PBEsol on HSE06 geometries predicts that a vacancy–arsenic defect pair (Vac_Si–As_Si) in 4H-SiC (4H polytype, charge -2, spin 1/2, on the quasi-cubic site of Si and the quasi-cubic site of Si, about C1 symmetry, nucleus: As with 4 C at 1.81 to 1.96 Å, part of the defect, 4.87 Å from the atom with the most spin) has an arsenic-75 quadrupolar coupling constant CQ of -79.1 MHz and a net unpaired spin inside the atomic Voronoi polyhedron of 0.002 electrons.

HSE06 gives substitutional arsenic on the nitrogen site (As_N) in w-AlN (charge +3, spin 1/2, about C1 symmetry, nucleus: As with 1 N at 1.97 Å and 4 Al at 2.28 to 2.53 Å, part of the defect and with the most spin) an arsenic-75 quadrupolar coupling constant CQ of -374 MHz, an electric field gradient asymmetry parameter of 0.24, a net unpaired spin inside the atomic Voronoi polyhedron of 0.512 electrons, a s contribution to the site's PAW-sphere spin magnetisation of 0.003 electrons, a spin-up minus spin-down p occupation in the atom's PAW sphere of 0.307 electrons and a d contribution to the site's PAW-sphere spin magnetisation of 0.005 electrons.

r²SCAN on HSE06 geometries predicts that a gallium-on-arsenic antisite (Ga_As) in zinc-blende GaAs in F-43m (charge +1, spin 3/2, about Td symmetry, nucleus: As with 4 Ga at 2.45 to 2.46 Å, 6.94 Å from the atom with the most spin, mean of 12 alike) (remark: the ground state is unsure) has an arsenic-75 quadrupolar coupling constant CQ of -1.49 MHz and a net unpaired spin inside the atomic Voronoi polyhedron of 0.003 electrons.

DD-PBE0 on HSE06 geometries predicts that an arsenic–aluminum defect pair (As_Si–Al_Si) in alpha-quartz SiO2 in P3221 (charge -1, spin 1/2, about C1 symmetry, nucleus: As with 4 O at 1.69 to 1.85 Å, part of the defect and with the most spin) (remark: this charge is never the stable one) has an arsenic-75 quadrupolar coupling constant CQ of -131 MHz and a net unpaired spin inside the atomic Voronoi polyhedron of 0.419 electrons.

HSE06 predicts that an arsenic-vacancy complex (Vac_C–As_C) in C in Fd-3m (charge +1, spin 1, about D3d symmetry, nucleus: As with 6 C at 2.02 Å, part of the defect, 2.02 Å from the atom with the most spin) has an arsenic-75 quadrupolar coupling constant CQ of 57.0 MHz, an electric field gradient asymmetry parameter of 0.00, a net unpaired spin inside the atomic Voronoi polyhedron of -0.025 electrons, a s contribution to the site's PAW-sphere spin magnetisation of -0.024 electrons, a spin-up minus spin-down p occupation in the atom's PAW sphere of -0.081 electrons and a d contribution to the site's PAW-sphere spin magnetisation of 0.091 electrons.

PBEsol on HSE06 geometries gives substitutional arsenic on the oxygen site (As_O) in monoclinic HfO2 (charge +2, spin 1/2, on the O site with 3 Hf at a mean 2.08 Å, about C1 symmetry, nucleus: As with 1 O at 1.91 Å and 3 Hf at 2.56 to 2.83 Å, part of the defect and with the most spin) (remark: this charge is never the stable one) an arsenic-75 quadrupolar coupling constant CQ of -339 MHz and a net unpaired spin inside the atomic Voronoi polyhedron of 0.468 electrons.